Simulation summary

compound  space group  system  theory  remark  result
CrTiSiN(11-20) surface  R3m  4.3 Å thick film  PBEsol  -  surface energy σ 2.00 J/m²
SrLa3Al8  P3m1  silicon on the aluminum site (Si_{Al}) (site 1 of 4), 1 of 24 replaced  PBEsol  -  density of states within about 0.4 eV of the Fermi energy 0.591 states/eV per atom
Rh5Zn4Si(101) surface  P4/mmm  5.8 Å thick film  N12  -  density of states within about 0.2 eV of the Fermi energy 0.829 states/eV per atom
Ca6SbP5  P31m  -  r2SCAN  -  lowest photon energy hν with α ≥ 10 μm⁻¹ 2.069 eV; optical reflectivity at a wavelength of 589 nm 36.47 %; index of refraction n for 193 nm light 1.470; extinction coefficient k at 193 nm 1.644
Rb2PdBrCl2I  Amm2  -  r2SCAN  -  Debye temperature from elastic constants 139.1 K
GeSbTe3  -  lead on the antimony site (Pb_{Sb}) in a sheet, 1 of 8 replaced  r2SCAN  -  substitution energy -0.14 eV
Nb2CoNi3  P63/mmc  -  PBEsol  -  magnetic moment 0.11 μ_B/atom
Ca2PtAu  P4/mmm  In substituting for Au, 1 in 8  r²SCAN+SOC  doubtful: it includes the strain energy of another functional's geometry  substitution energy 0.82 eV
Ni3O4  I4_1/amd  boron on the oxygen site (B_{O}), 1 of 16 replaced  PBEsol  doubtful  density of states within about 0.4 eV of the Fermi energy 0.542 states/eV per atom; DOS spin polarization near E_F 59.02 %; total spin magnetic moment of the cell 2.998 μB; maximum site-projected spin moment 1.211 μB
MgScZrIr  F-43m  -  SevenNet-l3i5+D3(BJ) (machine-learned potential)  -  mean atomic volume 18.3 A^3/atom
LaRh6In5  Cmmm  -  HISS  -  theoretical band gap 0.00 eV
NbO  Pm-3m  -  HSE06  -  density of states within about 0.4 eV of the Fermi energy 0.260 states/eV per atom